rhombohedral GaLaO3 (space group R-3c, no. 167) (-1.2% biaxial strain in the (0001) plane) was studied in GGA-PBE, where its strain-induced change in total energy equals 3.880 meV atom⁻¹ and its mean biaxial stress (tension positive) equals -4.311 GPa. Within PBE+D3(BJ), monoclinic Hg3Bi2S2Cl8 (space group C2/m, no. 12) (-3% biaxial strain in the (001) plane) is found to have a strain-induced change in total energy of 7.897 meV atom⁻¹ and a mean biaxial stress (tension positive) of -1.612 GPa. monoclinic Fe2PtNi2 (space group Cm, no. 8) (+3% biaxial strain in the (001) plane) was studied in MACE-MPA-0 (machine-learned potential), where its strain-induced change in total energy equals 11.15 meV atom⁻¹ and its mean biaxial stress (tension positive) equals 4.022 GPa. tetragonal KLaSn2O6 (space group P4/mmm, no. 123) (+2.4% biaxial strain in the (001) plane, other dimensions held) was studied in GGA-PBEsol, where its strain-induced change in total energy equals 16.37 meV atom⁻¹ and its mean biaxial stress (tension positive) equals 7.692 GPa.